First-principles data

NOSe$_2$Tb$_3$ (C2/m), vanadium-on-Tb substitution, Wyckoff site 4i, x = 0.39, y = 0, z = 0.06 | r2SCAN with HSE06 band edges (remark: further charges may be stable; 4f levels left out) | charge-state transition level (+1/+2) referenced to the VBM: 1.19 eV | charge-state transition level (+1/+2) under the CBM: 1.75 eV | charge-state transition level (0/+1) referenced to the VBM: 1.91 eV | charge-state transition level (0/+1) under the CBM: 1.03 eV
AlN, As migration by the interstitial mechanism, wurtzite, charge -1 | CCSD(T) embedded in RPA+ (remark: this method missed its lab check) | migration barrier in all three dimensions: 1.69 eV
HgMg$_2$S$_4$Zn (I$\bar{4}$2m), (102) slab, terminated by HgMg2S4Zn over HgMg2S4Zn, from the bulk band edges | DFT-HSE06 | conduction band minimum below the vacuum level: 4.08 eV
3C-SiC (F-43m), interstitial Pt | DD-RSH-CAM (remark: further charges may be stable) | FWHM at 300 K of the luminescence from hole capture by a centre of charge 0: 0.38 eV
Cr$_2$IrV$_8$ (C2/m), (010) slab, terminated by Cr2IrV8 over Cr2IrV8 | DFT-r2SCAN | E$_{surf}$: 3.00 J m⁻²
monoclinic STa$_6$, S/Ta site exchange, charge: 0 | DFT-r2SCAN | formation energy of a close antisite pair: 2.42 eV
F$_6$MgNb (C2/m), (11$\bar{1}$) slab, terminated by a half-occupied layer of F over F, from the bulk band edges | DFT-HSE06 | conduction band minimum below the vacuum level: 4.07 eV
monoclinic HfO2 (P21/c), La on Hf's site next to a vacancy of O | PBE0 | charge-state transition level (+1/+2) referenced to the VBM: 0.54 eV | charge-state transition level (0/+1) referenced to the VBM: 4.33 eV | charge-state transition level (-1/0) referenced to the VBM: 4.97 eV | charge-state transition level (-2/-1) referenced to the VBM: 5.90 eV
HfSiO4 (I41/amd), F on O's site next to a vacancy of Hf | DFT-HSE06 (remark: F_O–v_Hf(-5) has rearranged away from the named sites; the host may rearrange around F_O–v_Hf(-5); F_O–v_Hf(-5) may not be converged) | M$_{tot}$ (q = -5): 0 μ_B
hexagonal tungsten bronze-type aluminium fluoride, S-on-F substitution (S$_\text{F}$), site multiplicity 16, Wyckoff letter h, frac. coords 0.18 0.11 0.53 | DFT-HSE06 (remark: further charges may be stable) | charge-state transition level (-1/0) referenced to the VBM: 6.40 eV | charge-state transition level (-1/0) under the CBM: 3.85 eV
AgAlSSe (Cc), (11$\bar{1}$) slab, terminated by Ag over S, from the bulk band edges | DFT-HSE06 | conduction band minimum below the vacuum level: 3.68 eV
zinc-blende indium phosphide, diffusion of the Mg$_\text{In}$-v$_\text{In}$ complex, 4- charge state | DFT-r2SCAN (remark: The guest and the vacancy have formal charges of one sign, so they may repel, and be kept together only by the definition; In r2SCAN a form with the empty site further from the guest, or the host further rearranged, lies up to 0.2 eV below the lowest compact form) | energy barrier for three-dimensional migration: 1.62 eV | max. E$_{TS}$ over solute jumps: 1.23 eV